tetragonal Fe2InSi [P4/mmm], on the lattice of Fe2AlSi
functional: PBEsol+DMFT
maximum long-time d-shell magnetic moment in the paramagnetic phase: 0.251 Bohr magnetons
largest instantaneous d-electron local moment: 1.587 Bohr magnetons
quasiparticle mass renormalisation: 1.413

monoclinic ordered Hf0.5Ti0.5Au [C2/m]
functional: PBEsol
remark: doubtful: it relaxed to a cell whose proportions differ from the given one's by over 8%
volume per atom: 17.7 Å3/atom